DFT results

| Compound | Symmetry | System | Functional | Remark | Result |
|---|---|---|---|---|---|
| freestanding (011)-oriented ZrO2 thin film 8 cation layers thick, cut from the ferroelectric orthorhombic Pca2_1 phase | - | polar axis ∥ c, 1×2 cell (76 Å²), F⁻ added on the (+) face and O→F substitution on the (−) face, 1 each per cell | r²SCAN+rVV10 | not checked against measurements; it may have no barrier to the lower form; only metastable | percent change in the distance between cation planes 7 and 8 with respect to the bulk (counting from the positively polarized surface) -13.1 % |
| Sc-doped wurtzite GaN with Sc on 41.7% of cation sites | - | (0001) film, 0% epitaxial strain, one Ga28Sc20N48 SQS supercell | DFT-PBEsol | not checked against measurements | c-axis longitudinal speed of sound under open-circuit conditions 6.71 km s⁻¹ |
| Mo(110) with 3.6 F/nm² on the terrace | - | etch step *MoF4 + *F → MoF5(g) (the Mo is an adatom, and takes F from the terrace), 1.12 nm^2 surface supercell | rev-vdW-DF2//r²SCAN+rVV10 | not checked against measurements; a higher saddle may lie on the way | backward barrier from the adsorbed product state 0.15 eV |
| Hf0.5Zr0.5O2 (Pca2₁) doped with Te at 12.5% of the cation sublattice | - | σ = 0, Hf14Zr14Te4O64 SQS (one configuration), homogeneous P reversal through P4_2/nmc | r²SCAN+rVV10 | the tetragonal structure is distorted | mean distance moved by the anions relative to the cations 0.532 Å; path-averaged effective charge of an anion -1.76 e |
| AlCl2I adsorbed on Al-terminated Al3Ti(110) | - | - | r²SCAN+rVV10//rev-vdW-DF2 | the same calculation in rev-vdW-DF2 missed its lab check on binding energies | harmonic Gibbs free energy of adsorption at 10 Pa and 200 °C -0.92 eV; harmonic Gibbs free energy of adsorption at 10 Pa and 300 °C -0.65 eV; harmonic Gibbs free energy of adsorption at 10 Pa and 400 °C -0.39 eV |
| amorphous In-Ga oxide (In:Ga = 1:5) | - | O atom (neighbours Ga at 1.86 Å (which has 3 O), Ga at 1.86 Å (4 O), Ga at 2.18 Å (4 O); 2.16 Å from the defect) at an O vacancy (charge +1; the missing O was bonded to 3 Ga; nearest metals Ga at 1.2 Å, Ga at 1.8 Å, Ga at 3.3 Å, Ga at 3.6 Å and Ga at 3.6 Å) | DFT-r2SCAN | not checked against measurements; a learned potential made the glass; this form is never the stable one in HSE06 | Fermi contact coupling A_iso of ¹⁷O -226 MHz; principal ¹⁷O HFCC (smallest in magnitude) -209 MHz; principal value of A(¹⁷O) with the second-largest magnitude -209 MHz; largest-magnitude principal value of the ¹⁷O hyperfine tensor -260 MHz |
| amorphous SiCN:H dielectric whose H atomic fraction is 39% (represented by Si36N22C28H54) | - | one H2 molecule, at the minimum-energy site of one simulation cell, centre 2.32 Å from the closest atom of the guest-free glass, closest contact H···H = 2.29 Å | r²SCAN+rVV10 | not checked against measurements; the glass is a bond-switching model | gas insertion energy E_ins (w.r.t. the free gas, negative for binding) -0.10 eV; vibrational zero-point contribution to the solution energy E_sol 0.07 eV |
| polar orthorhombic (Pca21) ZrO2 with In on 12.5% of the cation sites and Nb on 12.5% of the cation sites | - | stress-free, one quasi-random Zr24In4Nb4O64 cell, single domain, axis 1 the long one and 3 along the polarization as counted from fluorite | DFT-PBEsol | not checked against measurements | elastic constant C44 76 GPa; elastic constant C55 73 GPa; elastic constant C66 108 GPa |
| Ta | Im-3m, No. 229 | shear plane (110), shear direction [1-10], remaining stresses zero | DFT-r2SCAN | this method missed its lab check; the functionals may not fail in the same way | theoretical strength in shear τth (first local maximum of the Cauchy stress) 4.72 GPa; ratio of ideal shear strength to shear modulus 0.094 |
| fluorine substituting for oxygen in amorphous indium gallium oxide with In:Ga = 2:1 | - | original O-site coordination: 1 Ga + 2 In at 1.90, 2.03 and 2.18 Å, respectively | DFT-HSE06 | a learned potential made the glass; not checked against measurements; one site in one model | reaction energy for filling the oxygen vacancy with ½F2 (charge state 0 → +1, Fermi level at the CBM, negative if favorable) -4.52 eV; reaction energy for filling the oxygen vacancy with ½F2 (charge state +2 → +1, Fermi level at the CBM, negative if favorable) -4.14 eV |
| bare Ru(0001) | - | bis(ethylcyclopentadienyl)ruthenium adsorbed on a full inhibitor layer of chlorotrimethylsilane (bound by SiMe3Cl → SiC3H8Cl* + ½ H2; 1.9 per nm²), less one molecule per cell,, 1.57 nm² cell | transition-state theory on r²SCAN+rVV10 | not checked against measurements; the inhibitors move aside, over an unknown barrier; the reference layer relaxed to a lower form; with estimated vibrations | activation energy of non-dissociative desorption at 250 °C (Arrhenius) 1.94 eV; log10(ν_des / s⁻¹) for desorption of the intact molecule at 250 °C 18.5; 150 °C rate constant for desorption as the intact molecule, as log10(k/s⁻¹) -4.7; 250 °C rate constant for desorption as the intact molecule, as log10(k/s⁻¹) -0.2; 350 °C rate constant for desorption as the intact molecule, as log10(k/s⁻¹) 2.8 |
| pristine TiN (100) facet | - | C atom (bonded to 3 H and N; one of 6 alike) of intact adsorbed SiH(NMe2)3, surface concentration Γ = 0.86 nm⁻² | r²SCAN on r²SCAN+rVV10 geometries | - | C Bader charge (ground state) 0.33 e; initial-state ΔBE(C 1s) range across like atoms (max − min) 0.38 eV |
| bare NiSi(010), in the setting Pnma, whose b is the shortest axis | - | reaction H2 → H* + H*, 1.13 nm² cell | RPBE//r²SCAN+rVV10 | not checked against measurements; the slab has a lower form | ΔE_rxn (separated reactants → adsorbed products) 0.26 eV |
| IrAl | Pm-3m, No. 221 | freestanding 0.42-nm-thick (110)-oriented thin film, 2-atomic-layer-thick film | PBEsol on rescaled r²SCAN geometries | this method missed its lab check on elements' work functions | Φ 5.11 eV |
| amorphous mixed oxide of indium, gallium and zinc in the atomic proportions 2:1:3 | - | Ga atom (bonded to 5 O; 2.75 Å from the defect) at interstitial H (charge +1; as a hydroxyl; nearest metals Zn at 2.3 Å, In at 2.3 Å, Zn at 2.4 Å, Ga at 2.7 Å and Zn at 3.0 Å) | HSE06 on r²SCAN geometries | such values missed their lab check; a learned potential made the glass | NQCC C_Q for Ga-71 -21.6 MHz |
| loss of one H atom from adsorbed AlH2Cl to the Al/Co-terminated CoAl(110) surface, leaving AlHCl* and H* | - | - | rev-vdW-DF2 | this method missed its lab check | intrinsic activation energy of the surface step, from the adsorbed reactant 0.00 eV; apparent activation barrier, referenced to the gas-phase reactant -3.53 eV |
| InGaZnO4 (amorphous, quench rate = 270 K/ps) | - | O atom (bonded to 1 In, 1 Ga and 2 Zn; 2.86 Å from the defect) at interstitial H (charge -1; as a hydroxyl; nearest metals In at 2.6 Å, In at 2.7 Å, Ga at 2.8 Å, In at 2.8 Å and In at 3.0 Å) | HSE06 on r²SCAN geometries | such values missed their lab check; a learned potential made the glass; metals trap two of the electrons, and in HSE06 such forms are almost never as stable as charge +1; includes a lasting rearrangement of the glass | C_Q(¹⁷O) -3.34 MHz |
| alpha-Al2O3 | R-3c, No. 167 | P(Al), charge -1, spin 1/2, about C3 symmetry, nucleus: Al with 6 O at 1.79 to 2.06 Å, 2.96 Å from the atom with the most spin, mean of 3 alike | r²SCAN on HSE06 geometries | the isotropic part lacks core polarization | isotropic component of the aluminum-27 hyperfine interaction 3.22 MHz; ²⁷Al dipolar hyperfine coupling b (A∥ = a_iso + 2b) 0.63 MHz |
| alpha-quartz SiO2 | P3221 | C on O's site next to Mg on Si's site, charge +1, C1 symmetry, local vibrational mode: the only one, mainly a stretch of O-C | HSE06 at r²SCAN's lattice | its lab check passed, but had no case like this; may lie within the host's longitudinal optical band | ω_harm (72-site cell, 1 k-point) 1329 cm-1 |
| Si | Fd-3m | ordered alloy with Al on 1 of 16 Si sites, neutral Si15Al cell of symmetry F-43m, in shear on (111) along [11-2], other stresses relaxed | DFT-r2SCAN | - | τ_true at shear strain γ = 1.4% 0.54 GPa; τ_true at shear strain γ = 3.5% 1.35 GPa; τ_true at shear strain γ = 7% 2.79 GPa; τ_true at shear strain γ = 10.5% 4.19 GPa; τ_true at shear strain γ = 14% 5.48 GPa; τ_true at shear strain γ = 17.5% 6.51 GPa |
| gas-phase ion-pair process e⁻ + V(NH2)4 → V(NH2)3⁺ + NH2⁻ + e⁻ | - | - | PBE0-D3(BJ)//ωB97X-D3(BJ) | not checked against measurements | thermochemical threshold Eth(0 K) 9.55 eV |
| V_O with 2 added H near the a-HfO2/a-InGaZn4O7 interface | - | depth in a-InGaZn4O7 = 0.9 Å, relative to interface 2 | DFT-HSE06 | one site in one model; a nearby site is lower; a lower state of another sort isn't counted; a lower structure may be missing; the passivant doesn't stay bonded at the defect; not checked against measurements | binding energy (positive if bound) relative to 2 separate atoms of interstitial H 5.8 Å into the amorphous InGaZn4O7, Fermi level at the VBM of amorphous InGaZn4O7 0.83 eV |
| beta-Ga2O3 | C2/m, No. 12 | W(Ga), charge +3, on the Ga site with 6 O at 1.94 to 2.07 Å, atom: Ga with 6 O at 1.89 to 2.24 Å, 3.2 Å from the defect | PBEsol ΔSCF on r²SCAN geometries | such values missed their lab check, which had only other elements | Ga 2p binding energy shift with respect to the corresponding site in the pristine bulk 1.35 eV; Ga 2p binding energy minus its site-averaged value in the defect-free lattice 1.28 eV |
| F atom transfer from adsorbed SiClF to the Si-terminated NbSi2(10-12) surface, leaving SiCl* | - | - | optB88-vdW//rev-vdW-DF2 | the same calculation in rev-vdW-DF2 missed its lab check; the surface itself rearranges | intrinsic activation energy of the surface step, from the adsorbed reactant 0.44 eV |
| [Ni(H2O)6]²⁺(aq) + C2H3N(aq) ⇌ [Ni(C2H3N)(H2O)5]²⁺(aq) + H2O | - | ligand, in any protonation state: acetonitrile | ωB97M-V/SMD//B3LYP-D4 with 12 explicit outer waters | this method missed its lab check; the method's mean absolute error on like measurements is 1.8 log units | log10 of the stability constant at 25 °C 4.5; standard reaction Gibbs energy at 25 °C -25.9 kJ mol⁻¹ |
| a-InZnO (In:Zn = 1:5) | - | Zn atom (bonded to 4 O at 1.98 to 2.04 Å), defect-free quenched configuration #1 | HSE06 on r²SCAN geometries | such values missed their lab check; a learned potential made the glass | ⁶⁷Zn quadrupole coupling constant (C_Q) -19.2 MHz |
| amorphous mixed oxide of indium, gallium and zinc in the atomic proportions 1:3:6 | - | O atom (bonded to 1 Ga and 3 Zn at 1.85 to 2.11 Å), defect-free quenched configuration #3 | LAK on r²SCAN geometries | such values missed their lab check; a learned potential made the glass; the sign means little, as η is near 1 | C_Q(¹⁷O) -3.08 MHz |
| dissociative ionization of gaseous AsF5 into AsF4 + F⁺ + 2 e⁻ by electron impact | - | - | B2GP-PLYP-D3(BJ)//ωB97X-D3(BJ) | not checked against measurements | thermochemical threshold Eth(0 K) 21.65 eV |
| neutral Be atom interacting with a neutral Cl atom in vacuum | - | lowest unrestricted SCF solution located | scalar-relativistic MP2 | unlike r2SCAN's | twice the total spin projection (2S_z) at 0.07 Å 1 |
| Ga2S3 analogue of monolayer α-In2Se3 | - | biaxial strain ε = -1%, uniform polarization switching, fixed cell | DFT-PBEsol | not checked against measurements | switching barrier 117.88 meV per 5-atom cell |
| Ta(NH3)Br5* → Ta(NH2)Br5* + H* on the N-terminated ε-TaN(10-11) surface | - | - | r²SCAN+rVV10//rev-vdW-DF2 | the same calculation in rev-vdW-DF2 missed its lab check | intrinsic activation energy of the surface step, from the adsorbed reactant 0.32 eV |
| CH2(ads) → CH(ads) + H(ads) on the Rh(211) surface | - | - | optB88-vdW//rev-vdW-DF2 | the same calculation in rev-vdW-DF2 missed its lab check | intrinsic activation energy of the surface step, from the adsorbed reactant 0.33 eV |